First-principles data

HSE run on La2LiSbO6 (space group P21/c) finished: computed band gap = 6.0 eV
GW (G0W0 from r²SCAN) run on V2ZnO4 (space group I41/a) finished: computed band gap = 1.3 eV
HSE run on NaSe2 (space group I-42d) finished: computed band gap = 2.1 eV
HSE run on C9H5BrO2 (space group P21) finished: computed band gap = 4.0 eV
HSE run on Na4Ni7P6O24 (space group Cm) finished: computed band gap = 4.8 eV
HSE run on PbFCl-type BaHBr finished: computed band gap = 4.1 eV
HSE run on RbCdN3O6 (space group R3) finished: computed band gap = 4.2 eV
HSE run on InCa2Cs2Cl7 (space group I4/mmm) finished: computed band gap = 5.3 eV
r²SCAN+rVV10 run on PaNiCsSe3 (space group P21/m) finished: computed band gap = 0.0 eV
r²SCAN+U run on MoVSr2O6 (space group Fmm2) finished: computed band gap = 0.8 eV
r²SCAN+U run on FeCdAgF6 (space group P42nm) finished: computed band gap = 1.9 eV
HSE run on Chevrel-phase Mo3MgSe4 (space group P-1) finished: computed band gap = 1.9 eV
HSE run on PdMnCaAs2 (space group I-4m2) finished: computed band gap = 0.0 eV
HSE run on WO8P2 (space group Pnma) finished: computed band gap = 3.6 eV
HSE run on OsNiBa2O6 (space group P-3m1) finished: computed band gap = 0.8 eV
r²SCAN run on Ca6Mg2Ir (space group Fm-3m) finished: computed band gap = 0.0 eV
HSE run on BeZnS2 (space group Pmc21) finished: computed band gap = 4.4 eV
HSE run on La2Sb2TeS (space group P4mm) finished: computed band gap = 0.0 eV
HSE run on SnPbRb2O4 (space group Pmn21) finished: computed band gap = 3.7 eV
r²SCAN run on RuMnBaP2 (space group I-4m2) finished: computed band gap = 0.0 eV
r²SCAN+U run on CrYBaO4 (space group Pnma) finished: computed band gap = 1.8 eV
r²SCAN+rVV10 run on UPb2S4I (space group C2/m) finished: computed band gap = 0.8 eV
HSE run on Sn2AlTlF8 (space group P-1) finished: computed band gap = 4.2 eV
r²SCAN run on Ir4Y3P4 (space group Immm) finished: computed band gap = 0.0 eV
r²SCAN+rVV10 run on ordered Cs0.5Rb2.5O (space group Amm2) finished: computed band gap = 0.0 eV
HSE run on MnSrCsCl6 (space group C2) finished: computed band gap = 2.0 eV
r²SCAN run on NiSn (space group Pbam) finished: computed band gap = 0.0 eV
HSE run on SrAl2C2 (space group P-3m1) finished: computed band gap = 1.1 eV
r²SCAN run on In2AgNi2 (space group P4/mbm) finished: computed band gap = 0.0 eV
HSE run on Sr3(SeO3)2I2 (space group C2) finished: computed band gap = 5.2 eV
HSE run on InTbNa2Cl6 (space group R3) (remark: 4f levels left out) finished: computed band gap = 4.6 eV
HSE run on Cr5Se8 (space group C2/m) finished: computed band gap = 0.0 eV